Compound & System & Functional & Remark & Theoretical intrinsic coercivity from the steepest slope of the polarization-reversal path, forward [MV/cm] & Ec,int from the path's maximum slope, backward direction [MV/cm] \\
\hline
wurtzite Al0.67Sc0.33N co-doped with Be on 8.33% of cation sites and O on 8.33% of anion sites & zero stress, one Al28Sc16Be4N44O4 SQS supercell, coherent switching path through the planar layered-hexagonal structure & DFT-r2SCAN & the same calculation in r2SCAN+rVV10 missed its lab check; real films switch at far lower fields & 12.9 & 13.6 \\
polar orthorhombic (Pca21) ZrO2 with Ga on 3.12% of the cation sites and Nb on 3.12% of the cation sites & zero pressure, single Zr30GaNbO64 SQS realization, uniform (no nucleation or domain walls) switching through the tetragonal phase & DFT-PBEsol & the same calculation in r2SCAN+rVV10 missed its lab check; real films switch at far lower fields & 7.5 & 8.0 \\
polar orthorhombic (Pca21) Hf0.5Zr0.5O2 with La on 6.25% of the cation sites and Ta on 6.25% of the cation sites & zero pressure, single Hf14Zr14La2Ta2O64 SQS realization, uniform (no nucleation or domain walls) switching through the tetragonal phase & r2SCAN+rVV10 & this method missed its lab check; real films switch at far lower fields & 10.1 & 12.2 \\
polar orthorhombic (Pca21) ZrO2 with La on 6.25% of the cation sites and Nb on 6.25% of the cation sites & stress-free boundary conditions, one quasirandom Zr28La2Nb2O64 simulation cell, whole-cell polarization switching that swaps polar and spacer layers & DFT-r2SCAN & the same calculation in r2SCAN+rVV10 missed its lab check; real films switch at far lower fields & 5.9 & 7.4 \\
wurtzite Al0.67Sc0.33N co-doped with Ca on 8.33% of cation sites and O on 8.33% of anion sites & zero stress, one Al28Sc16Ca4N44O4 SQS supercell, coherent switching path through the planar layered-hexagonal structure & r2SCAN+rVV10 & this method missed its lab check; real films switch at far lower fields & 13.5 & 12.7 \\
magnesium- and tantalum-codoped wurtzite AlN, with 16.7% and 8.33% of cation sites occupied, respectively & zero stress, one Al36Mg8Ta4N48 SQS supercell, coherent switching path through the planar layered-hexagonal structure & r2SCAN+rVV10 & this method missed its lab check; real films switch at far lower fields & 20.5 & 19.2 \\
La-doped wurtzite Al0.75Sc0.25N with La on 4.17% of cation sites & zero stress, one Al34Sc12La2N48 SQS supercell, coherent switching path through the planar layered-hexagonal structure & DFT (LDA) & the same calculation in r2SCAN+rVV10 missed its lab check; real films switch at far lower fields & 16.4 & 15.7 \\
Hf0.5Zr0.5O2:Mg (Pca2₁, 3.12% cation-site substitution, 1.56% of O sites vacant for charge balance) & uniform cation-plane-crossing switching path through Pbcm (oxygen crosses), (111) film, ε_biax = +1%, one quasirandom Zr16Hf15MgO63 cell & DFT-r2SCAN & the same calculation in r2SCAN+rVV10 missed its lab check; real films switch at far lower fields & 17.2 & 16.4 \\
polar orthorhombic (Pca2_1) HfO2, Ca on 3.12% of cation sites, compensating O vacancies on 1.56% of O sites, uncompensated O vacancies on 1.56% of O sites & zero stress, single Hf31CaO62 SQS, homogeneous polarization switching via Pbcm, O ions crossing the cation planes & DFT-PBEsol & the same calculation in r2SCAN+rVV10 missed its lab check; real films switch at far lower fields & 18.6 & 19.1 \\
Lu-doped wurtzite AlN with Lu on 16.7% of cation sites & (0001)-oriented film at -1% epitaxial strain, biaxial, one Al40Lu8N48 special quasirandom structure, uniform switching through the hexagonal layered (h-BN-type) phase & DFT-r2SCAN & the same calculation in r2SCAN+rVV10 missed its lab check; real films switch at far lower fields & 37.2 & 37.1 \\
Pca2₁ HfO2 with 12.5% Te on the cation sites & stress-free boundary conditions, one quasirandom Hf28Te4O64 simulation cell, whole-cell polarization switching that swaps polar and spacer layers & DFT (LDA) & the same calculation in r2SCAN+rVV10 missed its lab check; real films switch at far lower fields & 23.5 & 20.2 \\
polar orthorhombic (Pca21) Hf0.5Zr0.5O2 with Ca on 6.25% of the cation sites and W on 6.25% of the cation sites & stress-free boundary conditions, one quasirandom Hf14Zr14Ca2W2O64 simulation cell, whole-cell polarization switching that swaps polar and spacer layers & DFT (LDA) & the same calculation in r2SCAN+rVV10 missed its lab check; real films switch at far lower fields & 10.2 & 11.8 \\
polar orthorhombic (Pca21) HfO2 with Al on 6.25% of the cation sites and F on 3.12% of the anion sites & zero stress, single Hf30Al2O62F2 SQS, homogeneous polarization switching via Pbcm, O ions crossing the cation planes & r2SCAN+rVV10 & this method missed its lab check; real films switch at far lower fields & 15.6 & 13.7 \\
B-doped wurtzite AlN with B on 16.7% of cation sites & (0001)-oriented film at +3% epitaxial strain, biaxial, one Al40B8N48 special quasirandom structure, uniform switching through the hexagonal layered (h-BN-type) phase & DFT (LDA) & the same calculation in r2SCAN+rVV10 missed its lab check; real films switch at far lower fields & 28.3 & 26.8 \\
ZrO2:Ba (Pca2₁, 3.12% cation-site substitution, 1.56% of O sites vacant for charge balance) & (001) film, 0% biaxial strain, Zr31BaO63 SQS cell, homogeneous polarization switching with polar and spacer layers interchanged & DFT (LDA) & the same calculation in r2SCAN+rVV10 missed its lab check; real films switch at far lower fields & 9.1 & 7.2 \\
Hf0.5Zr0.5O2:La (Pca2₁, 6.25% cation-site substitution, 1.56% of O sites vacant for charge balance) & uniform cation-plane-crossing switching path through Pbcm (oxygen crosses), (001) film, ε_biax = -2%, one quasirandom Hf15Zr15La2O63 cell & DFT-PBEsol & the same calculation in r2SCAN+rVV10 missed its lab check; real films switch at far lower fields & 17.4 & 16.3 \\
Hf0.5Zr0.5O2:Sc (Pca2₁, 12.5% cation-site substitution, 3.12% of O sites vacant for charge balance) & zero pressure, single Hf14Zr14Sc4O62 SQS realization, uniform (no nucleation or domain walls) switching through the tetragonal phase & DFT (LDA) & the same calculation in r2SCAN+rVV10 missed its lab check; real films switch at far lower fields & 7.3 & 4.9 \\
In-doped wurtzite AlN with In on 4.17% of cation sites & zero stress, one Al46In2N48 SQS supercell, coherent switching path through the planar layered-hexagonal structure & r2SCAN+rVV10 & this method missed its lab check; real films switch at far lower fields & 33.1 & 33.1 \\
B-doped wurtzite Ga0.75Sc0.25N with B on 8.33% of cation sites & zero stress, one Ga32Sc12B4N48 SQS supercell, coherent switching path through the planar layered-hexagonal structure & DFT-PBEsol & the same calculation in r2SCAN+rVV10 missed its lab check; real films switch at far lower fields & 22.5 & 26.6 \\
polar orthorhombic (Pca21) HfO2 with Y on 3.12% of the cation sites and Nb on 3.12% of the cation sites & zero pressure, single Hf30YNbO64 SQS realization, uniform (no nucleation or domain walls) switching through the tetragonal phase & DFT-r2SCAN & the same calculation in r2SCAN+rVV10 missed its lab check; real films switch at far lower fields & 17.3 & 16.1 \\
Hf0.5Zr0.5O2:Al (Pca2₁, 6.25% cation-site substitution, 1.56% of O sites vacant for charge balance) & (001) film, -1% biaxial strain, Hf15Zr15Al2O63 SQS cell, homogeneous polarization switching with polar and spacer layers interchanged & r2SCAN+rVV10 & this method missed its lab check; real films switch at far lower fields & 8.8 & 4.9 \\
polar orthorhombic (Pca21) HfO2 with Ce on 3.12% of the cation sites & stress-free, one quasi-random Hf31CeO64 cell, uniform polarization reversal with the polar and spacer layers swapping roles & r2SCAN+rVV10 & this method missed its lab check; another path to the same state is lower; real films switch at far lower fields & 16.9 & 16.9 \\
polar orthorhombic (Pca21) ZrO2 with B on 12.5% of the cation sites and compensating vacancies on 3.12% of the O sites & stress-free, one quasi-random Zr28B4O62 cell, uniform polarization reversal with oxygen crossing the cation planes, through Pbcm & r2SCAN+rVV10 & this method missed its lab check; the polar phase is strongly distorted; real films switch at far lower fields & 42.0 & 45.8 \\
Pca2₁ Hf0.5Zr0.5O2 with 6.25% Ge on the cation sites & uniform cation-plane-crossing switching path through Pbcm (oxygen crosses), (001) film, ε_biax = -2%, one quasirandom Hf15Zr15Ge2O64 cell & DFT-PBEsol & the same calculation in r2SCAN+rVV10 missed its lab check; real films switch at far lower fields & 13.7 & 14.2 \\
polar orthorhombic (Pca21) Hf0.5Zr0.5O2 with Gd on 6.25% of the cation sites and compensating vacancies on 1.56% of the O sites & (111) film at -1% biaxial strain, one quasi-random Hf15Zr15Gd2O63 cell, uniform polarization reversal through the tetragonal structure & DFT-r2SCAN & the same calculation in r2SCAN+rVV10 missed its lab check; the tetragonal structure is distorted; real films switch at far lower fields & 10.6 & 8.0 \\
polar orthorhombic (Pca21) Hf0.5Zr0.5O2 with Sc on 6.25% of the cation sites and compensating vacancies on 1.56% of the O sites & (001) film at -2% biaxial strain, one quasi-random Hf15Zr15Sc2O63 cell, uniform polarization reversal with the polar and spacer layers swapping roles & r2SCAN+rVV10 & this method missed its lab check; real films switch at far lower fields & 11.7 & 11.1 \\
Hf0.5Zr0.5O2:Be (Pca2₁, 6.25% cation-site substitution, 3.12% of O sites vacant for charge balance) & zero stress, single Hf15Zr15Be2O62 SQS, homogeneous polarization switching via Pbcm, O ions crossing the cation planes & DFT (LDA) & the same calculation in r2SCAN+rVV10 missed its lab check; real films switch at far lower fields & 21.7 & 23.3 \\
Hf0.5Zr0.5O2:Lu (Pca2₁, 6.25% cation-site substitution, 1.56% of O sites vacant for charge balance) & zero pressure, single Hf15Zr15Lu2O63 SQS realization, uniform (no nucleation or domain walls) switching through the tetragonal phase & DFT-r2SCAN & the same calculation in r2SCAN+rVV10 missed its lab check; real films switch at far lower fields & 11.2 & 9.5 \\
Pca21-phase Hf0.5Zr0.5O2 with silicon on 3.12% of its cation sites and charge-uncompensated vacancies on 1.56% of its O sites & zero stress, single Zr16Hf15SiO63 SQS, homogeneous polarization switching via Pbcm, O ions crossing the cation planes & DFT-PBEsol & the same calculation in r2SCAN+rVV10 missed its lab check; real films switch at far lower fields & 16.1 & 15.1 \\
wurtzite GaN with Sc on 16.7% of the cation sites & stress-free, one quasi-random Ga40Sc8N48 cell, uniform polarization reversal through the layered hexagonal structure & r2SCAN+rVV10 & this method missed its lab check; real films switch at far lower fields & 30.7 & 30.7 \\
polar orthorhombic (Pca21) ZrO2 with Ta on 3.12% of the cation sites and N on 1.56% of the anion sites & stress-free, one quasi-random Zr31TaO63N cell, uniform polarization reversal through the tetragonal structure & r2SCAN+rVV10 & this method missed its lab check; real films switch at far lower fields & 10.4 & 11.1 \\
polar orthorhombic (Pca21) Hf0.5Zr0.5O2 with Ta on 6.25% of the cation sites and N on 3.12% of the anion sites & zero pressure, single Hf15Zr15Ta2O62N2 SQS realization, uniform (no nucleation or domain walls) switching through the tetragonal phase & DFT-PBEsol & the same calculation in r2SCAN+rVV10 missed its lab check; real films switch at far lower fields & 14.0 & 14.4 \\